- 8-layer MoS2 with AbA BcB CaC AbA BcB CaC AbA BcB stacking, registry given bottom first, anions in caps: rev-vdW-DF2 with spin-orbit coupling (remark: not checked against measurements) change in average atomic-site electrostatic potential from layer 7 to layer 8 (numbered from the bottom up) -71.6 mV
- an 8-layer stack of MoSe2 in AbA BcB CaC AbA BcB CaC AbA BcB stacking, sites lettered from the bottom, anions in capitals: rev-vdW-DF2 with spin-orbit coupling (remark: not checked against measurements) change in average atomic-site electrostatic potential from layer 7 to layer 8 (numbered from the bottom up) -63.7 mV